a single Ru adatom on W(110) with Ru in a quarter of its top layer
functional: transition-state theory on PBEsol with r2SCAN+rVV10's prefactor
remark: not checked against measurements; the added element's arrangement is assumed
site-to-site jump frequency per path along the easiest direction at 25 °C: 2e-05 s⁻¹
site-to-site jump frequency per path along the easiest direction at 100 °C: 0.050 s⁻¹
site-to-site jump frequency per path along the easiest direction at 250 °C: 370 s⁻¹
site-to-site jump frequency per path along the easiest direction at 400 °C: 51000 s⁻¹

lone antimony adatom on otherwise adsorbate-free β-Si3N4(0001)
functional: transition-state theory on PBEsol with r2SCAN+rVV10's prefactor
remark: the same calculation in r2SCAN+rVV10 missed its lab check on barriers; the surface is metastable, as it has a lower form
site-to-site jump frequency per path along the easiest direction at 25 °C: 1.2e-14 s⁻¹
site-to-site jump frequency per path along the easiest direction at 100 °C: 2.9e-09 s⁻¹
site-to-site jump frequency per path along the easiest direction at 250 °C: 0.0039 s⁻¹
site-to-site jump frequency per path along the easiest direction at 400 °C: 9.5 s⁻¹

Rh_1 on Os(0001)
functional: transition-state theory on RPBE with r2SCAN+rVV10's prefactor
remark: the same calculation in r2SCAN+rVV10 missed its lab check on barriers
site-to-site jump frequency per path along the easiest direction at 25 °C: 100000 s⁻¹
site-to-site jump frequency per path along the easiest direction at 100 °C: 3.4e+06 s⁻¹
site-to-site jump frequency per path along the easiest direction at 250 °C: 1.8e+08 s⁻¹
site-to-site jump frequency per path along the easiest direction at 400 °C: 1.7e+09 s⁻¹

a single Ir adatom on monolayer MoS2 under 3% of biaxial tension
functional: transition-state theory on r2SCAN+rVV10
remark: this method missed its lab check on barriers; the prefactor is assumed, and may be tenfold off
site-to-site jump frequency per path along the easiest direction at 25 °C: 1100 s⁻¹
site-to-site jump frequency per path along the easiest direction at 100 °C: 130000 s⁻¹
site-to-site jump frequency per path along the easiest direction at 250 °C: 3e+07 s⁻¹
site-to-site jump frequency per path along the easiest direction at 400 °C: 6.7e+08 s⁻¹

Ir_1 on Pt(100)
functional: transition-state theory on RPBE with r2SCAN+rVV10's prefactor
remark: the same calculation in r2SCAN+rVV10 missed its lab check on barriers; functionals disagree on its spin
site-to-site jump frequency per path along the easiest direction at 25 °C: 5.5e-10 s⁻¹
site-to-site jump frequency per path along the easiest direction at 100 °C: 1.2e-05 s⁻¹
site-to-site jump frequency per path along the easiest direction at 250 °C: 1.1 s⁻¹
site-to-site jump frequency per path along the easiest direction at 400 °C: 620 s⁻¹

single Co atom adsorbed on a pseudomorphic Ni bilayer on Cu(100)
functional: transition-state theory on PBEsol
remark: not checked against measurements; the added element's arrangement is assumed
site-to-site jump frequency per path along the easiest direction at 25 °C: 0.0078 s⁻¹
site-to-site jump frequency per path along the easiest direction at 100 °C: 6.9 s⁻¹
site-to-site jump frequency per path along the easiest direction at 250 °C: 16000 s⁻¹
site-to-site jump frequency per path along the easiest direction at 400 °C: 1.2e+06 s⁻¹

a single Nb adatom on TiN(111), with a full layer of O in the places of the next N
functional: transition-state theory on RPBE with r2SCAN+rVV10's prefactor
remark: the same calculation in r2SCAN+rVV10 missed its lab check on barriers; an idealized termination
site-to-site jump frequency per path along the easiest direction at 25 °C: 1.3e-13 s⁻¹
site-to-site jump frequency per path along the easiest direction at 100 °C: 2e-08 s⁻¹
site-to-site jump frequency per path along the easiest direction at 250 °C: 0.016 s⁻¹
site-to-site jump frequency per path along the easiest direction at 400 °C: 31 s⁻¹

single V adatom on monolayer MoTe2
functional: transition-state theory on r2SCAN+rVV10
remark: this method missed its lab check on barriers; the program warned about an electronic state
site-to-site jump frequency per path along the easiest direction at 25 °C: 30000 s⁻¹
site-to-site jump frequency per path along the easiest direction at 100 °C: 1.6e+06 s⁻¹
site-to-site jump frequency per path along the easiest direction at 250 °C: 1.5e+08 s⁻¹
site-to-site jump frequency per path along the easiest direction at 400 °C: 1.8e+09 s⁻¹

a single Fe adatom on Zr(0001)
functional: transition-state theory on RPBE with PBEsol's prefactor
remark: the same calculation in r2SCAN+rVV10 missed its lab check on barriers; the adatom is metastable, as it's lower once it enters or rearranges the surface; functionals disagree on its spin; the slab's magnetism may be an artefact
site-to-site jump frequency per path along the easiest direction at 25 °C: 4.2e+08 s⁻¹
site-to-site jump frequency per path along the easiest direction at 100 °C: 2.6e+09 s⁻¹
site-to-site jump frequency per path along the easiest direction at 250 °C: 2e+10 s⁻¹
site-to-site jump frequency per path along the easiest direction at 400 °C: 6.2e+10 s⁻¹

isolated Pt(ads) on biaxially strained Mo(110) (ε = −1.5%, compressive)
functional: transition-state theory on RPBE with r2SCAN+rVV10's prefactor
remark: not checked against measurements
site-to-site jump frequency per path along the easiest direction at 25 °C: 2900 s⁻¹
site-to-site jump frequency per path along the easiest direction at 100 °C: 150000 s⁻¹
site-to-site jump frequency per path along the easiest direction at 250 °C: 1.4e+07 s⁻¹
site-to-site jump frequency per path along the easiest direction at 400 °C: 1.7e+08 s⁻¹

isolated iridium adatom on the (111) surface of silver subjected to 1.5% tensile biaxial strain
functional: transition-state theory on PBEsol with r2SCAN+rVV10's prefactor
remark: not checked against measurements; functionals disagree on its spin; only a scale, as the barrier is under 3 kT
site-to-site jump frequency per path along the easiest direction at 25 °C: 1.3e+11 s⁻¹
site-to-site jump frequency per path along the easiest direction at 100 °C: 2.2e+11 s⁻¹
site-to-site jump frequency per path along the easiest direction at 250 °C: 3.9e+11 s⁻¹
site-to-site jump frequency per path along the easiest direction at 400 °C: 5.3e+11 s⁻¹

single Sn adatom on monolayer WS2
functional: transition-state theory on rev-vdW-DF2 with r2SCAN+rVV10's prefactor
remark: the same calculation in r2SCAN+rVV10 missed its lab check on barriers
site-to-site jump frequency per path along the easiest direction at 25 °C: 2.3e+07 s⁻¹
site-to-site jump frequency per path along the easiest direction at 100 °C: 2.1e+08 s⁻¹
site-to-site jump frequency per path along the easiest direction at 250 °C: 2.5e+09 s⁻¹
site-to-site jump frequency per path along the easiest direction at 400 °C: 1e+10 s⁻¹

Cl_1 on Ru(10-10)
functional: transition-state theory on RPBE with PBEsol's prefactor
remark: the same calculation in r2SCAN+rVV10 missed its lab check on barriers; the slab's magnetism may be an artefact
site-to-site jump frequency per path along the easiest direction at 25 °C: 9400 s⁻¹
site-to-site jump frequency per path along the easiest direction at 100 °C: 470000 s⁻¹
site-to-site jump frequency per path along the easiest direction at 250 °C: 4e+07 s⁻¹
site-to-site jump frequency per path along the easiest direction at 400 °C: 4.8e+08 s⁻¹

a single Pd adatom on Au(111)
functional: transition-state theory on r2SCAN+rVV10
remark: this method missed its lab check on barriers
site-to-site jump frequency per path along the easiest direction at 25 °C: 1.7e+10 s⁻¹
site-to-site jump frequency per path along the easiest direction at 100 °C: 4.5e+10 s⁻¹

a single Mg adatom on bare InP(110)
functional: transition-state theory on r2SCAN+rVV10
remark: this method missed its lab check on barriers; the adatom is metastable, as it's lower once it enters or rearranges the surface; the prefactor is assumed, and may be tenfold off
site-to-site jump frequency per path along the easiest direction at 25 °C: 1.1 s⁻¹
site-to-site jump frequency per path along the easiest direction at 100 °C: 410 s⁻¹
site-to-site jump frequency per path along the easiest direction at 250 °C: 350000 s⁻¹
site-to-site jump frequency per path along the easiest direction at 400 °C: 1.5e+07 s⁻¹

a single Na adatom on bare RuAl(110)
functional: transition-state theory on rev-vdW-DF2
remark: the same calculation in r2SCAN+rVV10 missed its lab check on barriers; the prefactor is assumed, and may be tenfold off
site-to-site jump frequency per path along the easiest direction at 25 °C: 7.2e+10 s⁻¹

O_1 on Ta(100)
functional: transition-state theory on r2SCAN+rVV10
remark: this method missed its lab check on barriers
site-to-site jump frequency per path along the easiest direction at 25 °C: 350000 s⁻¹
site-to-site jump frequency per path along the easiest direction at 100 °C: 8.8e+06 s⁻¹
site-to-site jump frequency per path along the easiest direction at 250 °C: 3.5e+08 s⁻¹
site-to-site jump frequency per path along the easiest direction at 400 °C: 2.6e+09 s⁻¹

Au₁/h-BN monolayer (single adatom)
functional: transition-state theory on r2SCAN+rVV10
remark: this method missed its lab check on barriers; the prefactor is assumed, and may be tenfold off; only a scale, as the barrier is under 3 kT
site-to-site jump frequency per path along the easiest direction at 250 °C: 1.2e+12 s⁻¹
site-to-site jump frequency per path along the easiest direction at 400 °C: 2.5e+12 s⁻¹

one zinc atom adsorbed on a 1T-phase PtSe2 monolayer
functional: transition-state theory on r2SCAN+rVV10
remark: this method missed its lab check on barriers
site-to-site jump frequency per path along the easiest direction at 25 °C: 7.5e+10 s⁻¹
site-to-site jump frequency per path along the easiest direction at 100 °C: 1.8e+11 s⁻¹

Ir_1 on Hf(0001)
functional: transition-state theory on RPBE with PBEsol's prefactor
remark: the same calculation in r2SCAN+rVV10 missed its lab check on barriers; the slab's magnetism may be an artefact
site-to-site jump frequency per path along the easiest direction at 25 °C: 740000 s⁻¹
site-to-site jump frequency per path along the easiest direction at 100 °C: 1.5e+07 s⁻¹
site-to-site jump frequency per path along the easiest direction at 250 °C: 4.8e+08 s⁻¹
site-to-site jump frequency per path along the easiest direction at 400 °C: 3.2e+09 s⁻¹

single Cr adatom on monolayer WSe2
functional: transition-state theory on rev-vdW-DF2 with r2SCAN+rVV10's prefactor
remark: the same calculation in r2SCAN+rVV10 missed its lab check on barriers; a closer site of lower spin may have been missed
site-to-site jump frequency per path along the easiest direction at 25 °C: 1.2e+10 s⁻¹
site-to-site jump frequency per path along the easiest direction at 100 °C: 3.8e+10 s⁻¹
site-to-site jump frequency per path along the easiest direction at 250 °C: 1.4e+11 s⁻¹

one chromium atom adsorbed on a 1T-phase HfS2 monolayer
functional: transition-state theory on r2SCAN+rVV10
remark: this method missed its lab check on barriers; may depend on the cell and k-mesh
site-to-site jump frequency per path along the easiest direction at 25 °C: 2100 s⁻¹
site-to-site jump frequency per path along the easiest direction at 100 °C: 160000 s⁻¹
site-to-site jump frequency per path along the easiest direction at 250 °C: 2.2e+07 s⁻¹
site-to-site jump frequency per path along the easiest direction at 400 °C: 3.4e+08 s⁻¹

single Na atom adsorbed on clean TaC(100)
functional: transition-state theory on rev-vdW-DF2 with r2SCAN+rVV10's prefactor
remark: the same calculation in r2SCAN+rVV10 missed its lab check on barriers; the program warned about an electronic state
site-to-site jump frequency per path along the easiest direction at 25 °C: 2.4e+10 s⁻¹
site-to-site jump frequency per path along the easiest direction at 100 °C: 5.4e+10 s⁻¹

single Cr atom adsorbed on clean MgO(100)
functional: transition-state theory on PBEsol with r2SCAN+rVV10's prefactor
remark: the same calculation in r2SCAN+rVV10 missed its lab check on barriers
site-to-site jump frequency per path along the easiest direction at 25 °C: 1e+08 s⁻¹
site-to-site jump frequency per path along the easiest direction at 100 °C: 7e+08 s⁻¹
site-to-site jump frequency per path along the easiest direction at 250 °C: 6.2e+09 s⁻¹
site-to-site jump frequency per path along the easiest direction at 400 °C: 2.1e+10 s⁻¹

single Au atom adsorbed on clean RuO2(110)
functional: transition-state theory on r2SCAN+rVV10 with rev-vdW-DF2's prefactor
remark: this method missed its lab check on barriers; the slab's magnetism may be an artefact
site-to-site jump frequency per path along the easiest direction at 25 °C: 5.1e+06 s⁻¹
site-to-site jump frequency per path along the easiest direction at 100 °C: 6.5e+07 s⁻¹
site-to-site jump frequency per path along the easiest direction at 250 °C: 1.2e+09 s⁻¹
site-to-site jump frequency per path along the easiest direction at 400 °C: 5.9e+09 s⁻¹

isolated tantalum adatom on the (111) surface of iridium subjected to 1.5% tensile biaxial strain
functional: transition-state theory on PBEsol with r2SCAN+rVV10's prefactor
remark: not checked against measurements
site-to-site jump frequency per path along the easiest direction at 25 °C: 210 s⁻¹
site-to-site jump frequency per path along the easiest direction at 100 °C: 22000 s⁻¹
site-to-site jump frequency per path along the easiest direction at 250 °C: 4.5e+06 s⁻¹
site-to-site jump frequency per path along the easiest direction at 400 °C: 8.6e+07 s⁻¹

isolated silver adatom on the (111) surface of rhodium subjected to 1.5% tensile biaxial strain
functional: transition-state theory on PBEsol
remark: not checked against measurements
site-to-site jump frequency per path along the easiest direction at 25 °C: 3e+10 s⁻¹
site-to-site jump frequency per path along the easiest direction at 100 °C: 6.4e+10 s⁻¹

isolated Na adatom on the 4H SiC(0001) surface in which each top Si atom carries a single H
functional: transition-state theory on HSE06//r2SCAN+rVV10 with r2SCAN+rVV10's prefactor
remark: the same calculation in r2SCAN+rVV10 missed its lab check on barriers; the program warned about an electronic state; may depend on the cell and k-mesh; only a scale, as the barrier is under 3 kT
site-to-site jump frequency per path along the easiest direction at 25 °C: 1.3e+12 s⁻¹
site-to-site jump frequency per path along the easiest direction at 100 °C: 1.5e+12 s⁻¹
site-to-site jump frequency per path along the easiest direction at 250 °C: 1.7e+12 s⁻¹
site-to-site jump frequency per path along the easiest direction at 400 °C: 1.8e+12 s⁻¹

a single Sb adatom on bare NiAl(110)
functional: transition-state theory on r2SCAN+rVV10
remark: this method missed its lab check on barriers
site-to-site jump frequency per path along the easiest direction at 25 °C: 1700 s⁻¹
site-to-site jump frequency per path along the easiest direction at 100 °C: 120000 s⁻¹
site-to-site jump frequency per path along the easiest direction at 250 °C: 1.5e+07 s⁻¹
site-to-site jump frequency per path along the easiest direction at 400 °C: 2.2e+08 s⁻¹

Ni_1 on Al(110)
functional: transition-state theory on RPBE with r2SCAN+rVV10's prefactor
remark: the same calculation in r2SCAN+rVV10 missed its lab check on barriers; the adatom is metastable, as it's lower once it enters or rearranges the surface
site-to-site jump frequency per path along the easiest direction at 25 °C: 140 s⁻¹
site-to-site jump frequency per path along the easiest direction at 100 °C: 18000 s⁻¹
site-to-site jump frequency per path along the easiest direction at 250 °C: 4.6e+06 s⁻¹
site-to-site jump frequency per path along the easiest direction at 400 °C: 9.8e+07 s⁻¹

V monomer on Pd(100)
functional: transition-state theory on r2SCAN+rVV10 with PBEsol's prefactor
remark: this method missed its lab check on barriers; the adatom is metastable, as it's lower once it enters or rearranges the surface; the slab's magnetism may be an artefact
site-to-site jump frequency per path along the easiest direction at 25 °C: 4.5e-06 s⁻¹
site-to-site jump frequency per path along the easiest direction at 100 °C: 0.020 s⁻¹
site-to-site jump frequency per path along the easiest direction at 250 °C: 290 s⁻¹
site-to-site jump frequency per path along the easiest direction at 400 °C: 58000 s⁻¹

a single Ge adatom on monolayer 1T-PtS2
functional: transition-state theory on r2SCAN+rVV10
remark: this method missed its lab check on barriers; the program warned about an electronic state; only a scale, as the barrier is under 3 kT
site-to-site jump frequency per path along the easiest direction at 250 °C: 1.7e+11 s⁻¹
site-to-site jump frequency per path along the easiest direction at 400 °C: 3e+11 s⁻¹